{"compound": "aqueous [Zr(C3H3O4)(OH)(H2O)5]²⁺ ion", "system": "dodecahedral, singlet, ligand bound by 2 carboxyl O, protonated at carboxyl O; ligand, in any protonation state: malonate", "method": "B3LYP-D4/C-PCM with no outer waters", "shortest Zr–O bond distance to the ligand's carboxyl O [Å]": 2.092, "max r(Zr–O) for bound carboxyl O [Å]": 2.337, "Zr–OH bond length [Å]": 1.981, "distance from Zr to the nearest coordinated water oxygen [Å]": 2.268, "longest Zr–water bond distance [Å]": 2.326}